Computed values

formula  space group  case  method  result
rhombohedral indium gallium zinc oxide  No. 160  point defect Co$_\text{Ga}$, chemically ordered model, uncharged defect, 2 unpaired e⁻  DFT-r2SCAN  nearest-neighbor Co–O distance 1.86 Å; bond-stretching force constant k between Co and its nearest O neighbor 8.9 eV/Å²; interatomic distance r between Co and its 2nd–4th closest O atoms 1.93 Å; radial force constant k$_r$ between Co and each of the 2nd to 4th closest neighbouring O atoms 5.8 eV/Å²; Co–O distance (5th nearest O atom) 1.95 Å; bond-stretching force constant k between Co and its 5th closest O atom 5.8 eV/Å²
α-Al2O3  R-3c  Co on Al's site, charge -1, 3 unpaired electrons  DFT-PBEsol  nearest-neighbor Co–O distance (3 O atoms) 1.95 Å; Co–O bond-stretching stiffness for each of the 3 O atoms closest to Co 7.1 eV/Å²; Co–O distance (4th to 6th nearest O atoms) 2.13 Å; bond-stretching force constant k between Co and its 4th through 6th closest O atoms 2.3 eV/Å²
cubic indium oxide  -  point defect Co$_\text{In}$, neutral defect on the S$_6$ indium site  DFT-HSE06  nearest-neighbor Co–O distance (6 O atoms) 1.99 Å; Co–O bond-stretching stiffness for each of the 6 O atoms closest to Co 2.6 eV/Å²